First-principles data

Zr2Ir5Sn (Pbam, no. 55)
functional: r2SCAN meta-GGA
computed band gap with spin-orbit coupling: 0.00 eV

ZnIn6Sn (C2/m, no. 12)
functional: r2SCAN meta-GGA
nearest neighbours (In–In): 3.01 Å
nearest neighbours (Zn–In): 3.01 Å
nearest neighbours (Zn–Sn): 3.05 Å

CsRbCd2F6 (P4/mmm, no. 123)
functional: r2SCAN meta-GGA
hole mass (in the ab plane): 1.2 m_e
hole mass (along c): 1.0 m_e

NiCoV4O12 (P1, no. 1)
functional: r2SCAN+U
nearest neighbours (V–O): 1.64 Å
nearest neighbours (Ni–O): 2.02 Å
nearest neighbours (Co–O): 2.03 Å

BaZr(IO3)6 (P-1, no. 2)
functional: r2SCAN meta-GGA
distance to the next valence band: 0.00 eV

BaIr4Ga6 (P-6m2, no. 187)
functional: r2SCAN meta-GGA
absorption of a small sphere in water (400 to 700 nm): 17 μm²/μm³
absorption of a small sphere in water (700 to 1350 nm): 4.0 μm²/μm³

Ca6N3I2Br (P-3m1)
functional: r2SCAN meta-GGA
energy above hull: 4 meV/atom
cohesive energy: 4.02 eV/atom
density: 3.88 g/cm³
formation energy with spin-orbit coupling: -1.457 eV/atom

TaNb6Sb (Amm2)
functional: r2SCAN meta-GGA
interband ε2 (3 eV): 19
interband ε2 (5 eV): 16

BaSr3Sn4O12 (Pm)
functional: r2SCAN meta-GGA
bulk modulus: 160 GPa

Hf4Ti2Al3N3 (C2/c, no. 15)
functional: r2SCAN meta-GGA
energy of formation: -1.20 eV per atom

Ba3SnP3 (P21/c)
functional: r2SCAN+rVV10
electrons per atom (filled shells, Ba 5p): 6.0
band centre from the valence band top (filled shells, Ba 5p): -13.53 eV
electrons per atom (filled shells, Sn 5s): 1.3
band centre from the valence band top (filled shells, Sn 5s): -8.17 eV
electrons per atom (filled shells, Sn 5p): 2.5
electrons per atom (filled shells, P 3p): 4.6

TlInGe2Br8 (P-1)
functional: r2SCAN+rVV10
mean Bader basin volume (Tl): 32.4 Å³
mean Bader basin volume (In): 15.5 Å³
mean Bader basin volume (Ge): 22.4 Å³
mean Bader basin volume (Br): 35.8 Å³